Computed values

- β-distrontium silicate: DFT-r2SCAN bulk modulus 92 GPa
- copper monoxide (space group P42/m): r2SCAN+U bulk modulus 179 GPa
- SrGaSn (space group P3m1): DFT (LDA) bulk modulus 47 GPa
- WMoO6 (space group R3): r2SCAN+U bulk modulus 39 GPa